| crystal | symmetry | case | functional | result |
|---|---|---|---|---|
| Pt3NiSe8 | R-3m | Au-on-Pt substitution (Au_Pt), 1 in 12 | PBEsol | density of states N(E) averaged over approximately E_F ± 0.4 eV 0.320 states/eV per atom |
| Li3BaNb4O12 | Im-3 | neutral interstitial C (C_i), 40-atom cell | HSE06 | density of states N(E) averaged over approximately E_F ± 0.4 eV 0.085 states/eV per atom |
| rutile-type IrO2 | - | Se-on-Ir substitution (Se_Ir), 6.25% Se | optB86b-vdW | density of states N(E) averaged over approximately E_F ± 0.4 eV 0.476 states/eV per atom |
| IrCo2Ni3Si6 | Pmm2 | - | PBEsol | density of states N(E) averaged over approximately E_F ± 0.4 eV 0.373 states/eV per atom; spin polarization P close to the Fermi level -14.76 %; largest on-site spin moment 0.383 Bohr magnetons |